Simulation summary

We ran r²SCAN on La3Cu2AgIn3 intermetallic (space group P-62m) and found that its permittivity at 633 nm (ε1) is 0.46 and its permittivity at 633 nm (ε2) is 28.

When ScPd4 intermetallic (space group Imma) is calculated with r²SCAN, the permittivity at 633 nm (ε1) is -0.53 and the permittivity at 633 nm (ε2) is 27.

We ran r²SCAN on VMn3Co4 intermetallic (space group I4/mmm) and found that its permittivity at 633 nm (ε1) is 2.7 and its permittivity at 633 nm (ε2) is 33.

When Ca2Zn6Sn3 intermetallic (space group P-62m) is calculated with r²SCAN, the permittivity at 633 nm (ε1) is 16 and the permittivity at 633 nm (ε2) is 23.

We ran r²SCAN on CuAuAl intermetallic (space group I4mm) and found that its permittivity at 633 nm (ε1) is -12 and its permittivity at 633 nm (ε2) is 18.

When palladium tin antimonide (Pd8Sn2Sb) (space group C2/m) is calculated with r²SCAN, the permittivity at 633 nm (ε1) is -4.0 and the permittivity at 633 nm (ε2) is 14.

We ran r²SCAN on SrPt2Zn5 (space group Immm) and found that its permittivity at 633 nm (ε1) is -13 and its permittivity at 633 nm (ε2) is 16.

We ran r²SCAN on palladium bismuth antimonide (Pd3BiSb2) (space group Cmcm) and found that its permittivity at 633 nm (ε1) is -16 and its permittivity at 633 nm (ε2) is 13.

When gold bismuth antimonide (AuBiSb) (space group C2) is calculated with r2SCAN+rVV10, the permittivity at 633 nm (ε1) is -1.2 and the permittivity at 633 nm (ε2) is 27.

We ran r²SCAN on BaMgIn6 intermetallic (space group P4/mmm) and found that its permittivity at 633 nm (ε1) is -6.5 and its permittivity at 633 nm (ε2) is 24.

We ran r²SCAN on strontium magnesium zinc silicide (Sr2MgZn4Si3) (space group P-4m2) and found that its permittivity at 633 nm (ε1) is 10 and its permittivity at 633 nm (ε2) is 22.

When Cu3SnSe3S (space group Cm) is calculated with r²SCAN, the permittivity at 633 nm (ε1) is 4.3 and the permittivity at 633 nm (ε2) is 4.7.

When AgZn2Ga intermetallic (space group R3m) is calculated with r²SCAN, the permittivity at 633 nm (ε1) is -24 and the permittivity at 633 nm (ε2) is 27.

We ran r²SCAN on YMgZn intermetallic (space group P6_3/mmc) and found that its permittivity at 633 nm (ε1) is 7.4 and its permittivity at 633 nm (ε2) is 18.

We ran r²SCAN on Y3Pt2Zn3 (space group P-62m) and found that its permittivity at 633 nm (ε1) is -7.4 and its permittivity at 633 nm (ε2) is 14.

When rubidium copper scandium selenide (RbCuScSe3) (space group P2_1/m) is calculated with r2SCAN+rVV10, the permittivity at 633 nm (ε1) is 4.3 and the permittivity at 633 nm (ε2) is 1.8.

When barium strontium ruthenium oxide (Ba2SrRuO6) (space group Fm-3m) is calculated with r²SCAN, the permittivity at 633 nm (ε1) is 6.8 and the permittivity at 633 nm (ε2) is 2.8.

When Ca2MgNiGa6 intermetallic (space group P-3m1) is calculated with r²SCAN, the permittivity at 633 nm (ε1) is -2.3 and the permittivity at 633 nm (ε2) is 15.

We ran r²SCAN on titanium platinum telluride (Ti6PtTe2) (space group P-62m) and found that its permittivity at 633 nm (ε1) is -3.1 and its permittivity at 633 nm (ε2) is 23.

We ran r²SCAN on PdAuAl intermetallic (space group Cmcm) and found that its permittivity at 633 nm (ε1) is -13 and its permittivity at 633 nm (ε2) is 6.6.

When LaY3Au4 intermetallic (space group R-3m) is calculated with r²SCAN, the permittivity at 633 nm (ε1) is -4.1 and the permittivity at 633 nm (ε2) is 9.7.

When BaMg3Au intermetallic (space group Pm-3m) is calculated with r²SCAN, the permittivity at 633 nm (ε1) is -0.44 and the permittivity at 633 nm (ε2) is 19.

When La2Ir3PdSn4 intermetallic (space group P-4m2) is calculated with r²SCAN, the permittivity at 633 nm (ε1) is -1.3 and the permittivity at 633 nm (ε2) is 12.

We ran r²SCAN on Sr3PdIn3Sn2 intermetallic (space group P-62m) and found that its permittivity at 633 nm (ε1) is -6.7 and its permittivity at 633 nm (ε2) is 21.

We ran r²SCAN on copper gold antimonide (CuAuSb4) (space group P2_1/c) and found that its permittivity at 633 nm (ε1) is -11 and its permittivity at 633 nm (ε2) is 33.

We ran r2SCAN+rVV10 on Ba2Au3ZnBi4 (space group P-4m2) and found that its permittivity at 633 nm (ε1) is 0.90 and its permittivity at 633 nm (ε2) is 18.

When Y2Au4Zn5 (space group Fmmm) is calculated with r²SCAN, the permittivity at 633 nm (ε1) is -11 and the permittivity at 633 nm (ε2) is 21.

We ran r²SCAN on Ca8Ag2Au intermetallic (space group C2/m) and found that its permittivity at 633 nm (ε1) is -10 and its permittivity at 633 nm (ε2) is 5.9.

We ran r²SCAN on lutetium cobalt carbide (LuCoC2) (space group Amm2) and found that its permittivity at 633 nm (ε1) is 7.7 and its permittivity at 633 nm (ε2) is 15.

When Sc5Ir4Au intermetallic (space group P4/mmm) is calculated with r²SCAN, the permittivity at 633 nm (ε1) is -8.6 and the permittivity at 633 nm (ε2) is 11.

We ran r²SCAN on PdPtAu2 (space group R3m) and found that its permittivity at 633 nm (ε1) is -10 and its permittivity at 633 nm (ε2) is 21.

We ran r²SCAN on TbCd3 intermetallic (space group P6_3/mmc) and found that its permittivity at 633 nm (ε1) is -9.0 and its permittivity at 633 nm (ε2) is 14.